{"formula": "trigonal Zr4S2Se5Te", "sg": "P3m1", "xc": "r2SCAN+D3(BJ)", "remark": "doubtful", "mean atomic volume [Å³ per atom]": 25.4}
{"formula": "monoclinic Ta2IrNi8", "sg": "C2/m", "case": "(001) biaxial strain, ε = -0.75%", "xc": "DFT-PBEsol", "mean atomic volume [Å³ per atom]": 11.8}
{"formula": "HfRhPb", "sg": "Pnma", "xc": "DFT-PBEsol", "mean atomic volume [Å³ per atom]": 19.7}
{"formula": "Fr2ZnCdAs2", "sg": "P-6m2", "case": "+0.5% biaxial strain in the (0001) plane", "xc": "HSEsol+SOC", "mean atomic volume [Å³ per atom]": 33.1}